Calculated properties

scalar-relativistic Hartree-Fock run on an isolated pair of neutral N and Ne atoms, lowest electronic state found, head-on collision, by centre-of-mass energy (remark: not checked against measurements) finished: distance of closest approach (at 1000 eV) = 0.2643 Å, distance of closest approach (at 3000 eV) = 0.1447 Å
scalar-relativistic MP2 run on neutral Rh atom interacting with a neutral I atom in vacuum, lowest electronic state found, head-on collision, vs. center-of-mass energy (remark: not checked against measurements) finished: distance of closest approach (at 1 eV) = 1.907 Å, distance of closest approach (at 3 eV) = 1.829 Å, distance of closest approach (at 10 eV) = 1.672 Å, distance of closest approach (at 30 eV) = 1.474 Å, distance of closest approach (at 100 eV) = 1.221 Å
scalar-relativistic PBE0 run on neutral Ag atom interacting with a neutral Bi atom in vacuum, lowest electronic state found, head-on collision, vs. center-of-mass energy (remark: not checked against measurements) finished: distance of closest approach (at 300 eV) = 1.025 Å, distance of closest approach (at 1000 eV) = 0.768 Å, distance of closest approach (at 3000 eV) = 0.564 Å
scalar-relativistic CCSD(T) run on neutral As atom interacting with a neutral Pd atom in vacuum, lowest electronic state found, head-on collision, vs. center-of-mass energy (remark: not checked against measurements) finished: distance of closest approach (at 1 eV) = 1.796 Å, distance of closest approach (at 3 eV) = 1.709 Å, distance of closest approach (at 10 eV) = 1.549 Å, distance of closest approach (at 30 eV) = 1.350 Å, distance of closest approach (at 100 eV) = 1.108 Å, distance of closest approach (at 300 eV) = 0.880 Å
scalar-relativistic Hartree-Fock run on neutral Be atom interacting with a neutral Se atom in vacuum, lowest electronic state found, head-on collision, vs. center-of-mass energy (remark: not checked against measurements) finished: distance of closest approach (at 1 eV) = 1.514 Å, distance of closest approach (at 3 eV) = 1.423 Å, distance of closest approach (at 10 eV) = 1.245 Å, distance of closest approach (at 30 eV) = 1.011 Å, distance of closest approach (at 100 eV) = 0.720 Å, distance of closest approach (at 300 eV) = 0.512 Å
scalar-relativistic LDA run on an isolated pair of neutral Al and Ga atoms, lowest electronic state found, head-on collision, by centre-of-mass energy (remark: not checked against measurements) finished: distance of closest approach (at 1000 eV) = 0.4605 Å, distance of closest approach (at 3000 eV) = 0.3066 Å
scalar-relativistic ωB97M-V run on an isolated pair of neutral N and Co atoms, lowest electronic state found, head-on collision, by centre-of-mass energy (remark: not checked against measurements) finished: distance of closest approach (at 1 eV) = 1.268 Å, distance of closest approach (at 3 eV) = 1.198 Å, distance of closest approach (at 10 eV) = 1.067 Å, distance of closest approach (at 30 eV) = 0.901 Å, distance of closest approach (at 100 eV) = 0.703 Å, distance of closest approach (at 300 eV) = 0.537 Å
scalar-relativistic r²SCAN run on an isolated pair of neutral Ru and Xe atoms, lowest electronic state found, head-on collision, by centre-of-mass energy (remark: not checked against measurements) finished: distance of closest approach (at 1000 eV) = 0.717 Å, distance of closest approach (at 3000 eV) = 0.517 Å
scalar-relativistic MP2 run on neutral Rh atom interacting with a neutral Hf atom in vacuum, lowest electronic state found, head-on collision, vs. center-of-mass energy (remark: not checked against measurements; lacks spin-orbit coupling, which matters here; far from CCSD(T), as second order isn't enough) finished: distance of closest approach (at 1 eV) = 1.601 Å, distance of closest approach (at 3 eV) = 1.568 Å, distance of closest approach (at 10 eV) = 1.484 Å, distance of closest approach (at 30 eV) = 1.346 Å
scalar-relativistic MP2 run on neutral Ni atom interacting with a neutral As atom in vacuum, lowest electronic state found, head-on collision, vs. center-of-mass energy (remark: not checked against measurements) finished: distance of closest approach (at 100 eV) = 0.991 Å
scalar-relativistic r²SCAN run on neutral Ti atom interacting with a neutral Re atom in vacuum, lowest electronic state found, head-on collision, vs. center-of-mass energy (remark: not checked against measurements) finished: distance of closest approach (at 300 eV) = 0.838 Å, distance of closest approach (at 1000 eV) = 0.625 Å, distance of closest approach (at 3000 eV) = 0.4474 Å
scalar-relativistic MP2 run on isolated Co⁰–Co⁰ atom pair, lowest electronic state found, head-on collision, vs. center-of-mass energy (remark: not checked against measurements; far from CCSD(T), as second order isn't enough) finished: distance of closest approach (at 1 eV) = 1.385 Å, distance of closest approach (at 3 eV) = 1.345 Å, distance of closest approach (at 10 eV) = 1.251 Å, distance of closest approach (at 30 eV) = 1.111 Å
scalar-relativistic MP2 run on neutral Ar atom interacting with a neutral I atom in vacuum, lowest electronic state found, head-on collision, vs. center-of-mass energy (remark: not checked against measurements) finished: distance of closest approach (at 1000 eV) = 0.601 Å, distance of closest approach (at 3000 eV) = 0.4051 Å
scalar-relativistic CCSD(T) run on neutral Ni atom interacting with a neutral Kr atom in vacuum, lowest electronic state found, head-on collision, vs. center-of-mass energy (remark: not checked against measurements; less sure, as one determinant describes the pair poorly) finished: distance of closest approach (at 1 eV) = 2.055 Å
scalar-relativistic ωB97M-V run on an isolated pair of neutral As and Os atoms, lowest electronic state found, head-on collision, by centre-of-mass energy (remark: not checked against measurements) finished: distance of closest approach (at 1000 eV) = 0.673 Å, distance of closest approach (at 3000 eV) = 0.4986 Å
scalar-relativistic CCSD(T) run on neutral Cu atom interacting with a neutral Y atom in vacuum, lowest electronic state found, head-on collision, vs. center-of-mass energy (remark: not checked against measurements) finished: distance of closest approach (at 1 eV) = 1.892 Å, distance of closest approach (at 1000 eV) = 0.603 Å, distance of closest approach (at 3000 eV) = 0.4202 Å